First-principles data

With LAK on r²SCAN geometries, we obtain for an O atom (bonded to 2 In and 1 Ga; 3.42 Å from the defect) at an O vacancy (charge +2; the missing O was bonded to 3 In and 1 Ga; nearest metals Ga at 2.1 Å, In at 2.2 Å, In at 2.6 Å, In at 2.6 Å and Ga at 3.3 Å) in amorphous oxide of In and Ga in the atomic ratio 2:1 (remark: such values missed their lab check; a learned potential made the glass) a ¹⁷O quadrupole coupling constant (C_Q) of 2.76 MHz. Calculations on an O atom (bonded to 1 In, 1 Ga and 1 Zn; 3.66 Å from the defect) at interstitial H (charge +1; as a hydroxyl; nearest metals Ga at 2.4 Å, In at 2.6 Å, In at 2.6 Å, Zn at 2.7 Å and Zn at 2.9 Å) in amorphous oxide with a metal composition of In:Ga:Zn = 1:3:6 with r²SCAN (remark: such values missed their lab check; a learned potential made the glass) yield a ¹⁷O quadrupole coupling constant (C_Q) of 3.54 MHz and a η_Q of 0.74. With HSE06 on r²SCAN geometries, we obtain for an O atom (bonded to 1 In, 1 Ga and 2 Zn at 1.82 to 2.47 Å) in underdense amorphous InGaZnO4 of density 5.53 g/cm³ (quenched, defect-free, sample ID 1) (remark: such values missed their lab check; a learned potential made the glass; the sign means little, as η is near 1) a ¹⁷O quadrupole coupling constant (C_Q) of -2.74 MHz. Calculations on an O atom (bonded to 3 Ga at 1.83 to 1.96 Å) in amorphous oxide with a metal composition of In:Ga:Zn = 2:3:1 (quenched, defect-free, sample ID 2) with r²SCAN (remark: such values missed their lab check; a learned potential made the glass) yield a ¹⁷O quadrupole coupling constant (C_Q) of 5.23 MHz and a η_Q of 0.30. Calculations on an O atom (bonded to 3 Ga; 2.76 Å from the defect) at interstitial H (charge -1; as a hydroxyl; nearest metals Ga at 2.4 Å, Ga at 2.6 Å, Ga at 2.7 Å, Ga at 2.8 Å and Ga at 2.9 Å) in Ga2O3 (amorphous) with LAK on r²SCAN geometries (remark: such values missed their lab check; a learned potential made the glass; metals trap two of the electrons, and in HSE06 such forms are almost never as stable as charge +1; includes a lasting rearrangement of the glass) yield a ¹⁷O quadrupole coupling constant (C_Q) of 4.73 MHz. Calculations on an O atom (bonded to 4 Zn; to 3 Zn without the defect; 3.45 Å from the defect) at an O vacancy (charge 0; the missing O was bonded to 2 In and 2 Zn; nearest metals In at 2.0 Å, In at 2.2 Å, Zn at 2.6 Å, Zn at 3.1 Å and In at 3.7 Å) in amorphous oxide with a metal composition of In:Ga:Zn = 2:1:2 with HSE06 on r²SCAN geometries (remark: such values missed their lab check; a learned potential made the glass; it may ionize in a larger cell) yield a ¹⁷O quadrupole coupling constant (C_Q) of 4.17 MHz. With LAK on r²SCAN geometries, we obtain for an O atom (bonded to 3 In and 1 Zn; 3.86 Å from the defect) at interstitial H (charge -1; as H on metal; nearest metals In at 1.7 Å, In at 2.1 Å, In at 3.1 Å, Ga at 3.2 Å and Ga at 3.4 Å) in amorphous oxide with a metal composition of In:Ga:Zn = 4:1:1 (remark: such values missed their lab check; a learned potential made the glass; usually not the lowest form at this charge) a ¹⁷O quadrupole coupling constant (C_Q) of 2.73 MHz. With HSE06 on r²SCAN geometries, we obtain for an O atom (bonded to 1 In, 1 Ga and 2 Zn; 3.13 Å from the defect) at interstitial H (charge +1; as a hydroxyl; nearest metals Zn at 2.3 Å, Ga at 2.4 Å, Ga at 2.7 Å, Zn at 2.9 Å and Zn at 3.1 Å) in amorphous In-Ga-Zn oxide (In:Ga:Zn = 1:1:2) (remark: such values missed their lab check; a learned potential made the glass; includes a lasting rearrangement of the glass) a ¹⁷O quadrupole coupling constant (C_Q) of -2.38 MHz. Calculations on an O atom (bonded to 2 In and 2 Zn; to 3 In and 1 Zn without the defect; 2.51 Å from the defect) at interstitial H (charge -1; as H on metal; nearest metals Zn at 1.9 Å, In at 1.9 Å, In at 2.1 Å, In at 3.2 Å and In at 3.3 Å) in amorphous oxide with a metal composition of In:Ga:Zn = 2:2:1 with HSE06 on r²SCAN geometries (remark: such values missed their lab check; a learned potential made the glass; usually not the lowest form at this charge) yield a ¹⁷O quadrupole coupling constant (C_Q) of 3.69 MHz. Calculations on an O atom (bonded to 1 In and 2 Ga; 2.91 Å from the defect) at an O vacancy (charge +2; the missing O was bonded to 1 In and 2 Ga; nearest metals Ga at 2.1 Å, In at 2.3 Å, Ga at 2.8 Å, In at 3.4 Å and Ga at 3.4 Å) in amorphous oxide of In and Ga in the atomic ratio 3:1 with r²SCAN (remark: such values missed their lab check; a learned potential made the glass; includes a lasting rearrangement of the glass; the sign means little, as η is near 1) yield a ¹⁷O quadrupole coupling constant (C_Q) of -4.74 MHz and a η_Q of 0.93. Calculations on an O atom (bonded to 1 Ga and 3 Zn; 3.43 Å from the defect) at interstitial H (charge +1; as a hydroxyl; nearest metals Ga at 2.3 Å, Zn at 2.6 Å, Ga at 2.7 Å, Zn at 2.9 Å and Zn at 3.1 Å) in amorphous oxide of Ga and Zn in the atomic ratio 1:5 with LAK on r²SCAN geometries (remark: such values missed their lab check; a learned potential made the glass) yield a ¹⁷O quadrupole coupling constant (C_Q) of -2.46 MHz. Calculations on an O atom (bonded to 4 Zn at 1.93 to 2.03 Å) in amorphous oxide with a metal composition of In:Ga:Zn = 1:1:4 (quenched, defect-free, sample ID 2) with HSE06 on r²SCAN geometries (remark: such values missed their lab check; a learned potential made the glass) yield a ¹⁷O quadrupole coupling constant (C_Q) of 2.45 MHz. With HSE06 on r²SCAN geometries, we obtain for an O atom (bonded to 2 In and 1 Zn; 3.38 Å from the defect) at an O vacancy (charge +2; the missing O was bonded to 3 In and 1 Zn; nearest metals Zn at 2.1 Å, In at 2.2 Å, In at 2.5 Å, In at 2.7 Å and Zn at 3.4 Å) in amorphous oxide of In and Zn in the atomic ratio 1:1 (remark: such values missed their lab check; a learned potential made the glass) a ¹⁷O quadrupole coupling constant (C_Q) of 5.77 MHz. With HSE06 on r²SCAN geometries, we obtain for an O atom (bonded to 2 In and 1 Zn; 3.47 Å from the defect) at an O vacancy holding one H (charge -1; as H on metal; the missing O was bonded to 2 In and 1 Zn; nearest metals In at 1.6 Å, In at 2.1 Å, In at 2.2 Å, Zn at 2.6 Å and Zn at 3.1 Å) in amorphous oxide with a metal composition of In:Ga:Zn = 3:1:1 (remark: such values missed their lab check; a learned potential made the glass; it may ionize in a larger cell; metals trap two of the electrons, and in HSE06 such forms are almost never as stable as charge +1; the sign means little, as η is near 1) a ¹⁷O quadrupole coupling constant (C_Q) of 3.85 MHz. Calculations on an O atom (bonded to 2 In and 1 Zn; 3.02 Å from the defect) at an O vacancy holding two H (charge 0; as two H on metals; the missing O was bonded to 3 In; nearest metals In at 1.7 Å, In at 2.3 Å, In at 2.3 Å, In at 3.1 Å and In at 3.6 Å) in amorphous oxide with a metal composition of In:Ga:Zn = 10:1:1 with HSE06 on r²SCAN geometries (remark: such values missed their lab check; a learned potential made the glass) yield a ¹⁷O quadrupole coupling constant (C_Q) of 4.93 MHz. Calculations on an O atom (bonded to 2 In, 1 Ga and 1 Zn; 3.13 Å from the defect) at an O vacancy (charge +2; the missing O was bonded to 2 In and 1 Zn; nearest metals In at 2.2 Å, In at 2.5 Å, Zn at 2.7 Å, Ga at 3.4 Å and Ga at 3.5 Å) in amorphous oxide with a metal composition of In:Ga:Zn = 1:3:2 with HSE06 on r²SCAN geometries (remark: such values missed their lab check; a learned potential made the glass; includes a lasting rearrangement of the glass) yield a ¹⁷O quadrupole coupling constant (C_Q) of -3.64 MHz. Calculations on an O atom (bonded to 2 In and 2 Zn; 2.58 Å from the defect) at an O vacancy holding one H (charge +1; as H on metal; the missing O was bonded to 3 In and 1 Ga; nearest metals In at 2.0 Å, In at 2.2 Å, In at 2.3 Å, Ga at 2.8 Å and Zn at 3.2 Å) in amorphous oxide with a metal composition of In:Ga:Zn = 3:1:2 with r²SCAN (remark: such values missed their lab check; a learned potential made the glass) yield a ¹⁷O quadrupole coupling constant (C_Q) of -1.66 MHz and a η_Q of 0.54. Calculations on an O atom (bonded to 2 In, 1 Ga and 1 Zn; to 3 In and 1 Zn without the defect; 3.33 Å from the defect) at interstitial H (charge -1; as a hydroxyl; nearest metals Zn at 2.4 Å, Ga at 2.5 Å, In at 2.6 Å, In at 2.7 Å and In at 2.8 Å) in amorphous In-Ga-Zn oxide (In:Ga:Zn = 5:1:3) with HSE06 on r²SCAN geometries (remark: such values missed their lab check; a learned potential made the glass; metals trap two of the electrons, and in HSE06 such forms are almost never as stable as charge +1) yield a ¹⁷O quadrupole coupling constant (C_Q) of -2.50 MHz. Calculations on an O atom (bonded to 2 In, 1 Ga and 1 Zn; 3.30 Å from the defect) at an O vacancy holding one H (charge +1; as H on metal; the missing O was bonded to 3 In; nearest metals In at 2.0 Å, In at 2.2 Å, In at 2.2 Å, Ga at 3.0 Å and Zn at 3.1 Å) in amorphous oxide with a metal composition of In:Ga:Zn = 4:2:3 with r²SCAN (remark: such values missed their lab check; a learned potential made the glass) yield a ¹⁷O quadrupole coupling constant (C_Q) of -2.68 MHz and a η_Q of 0.56.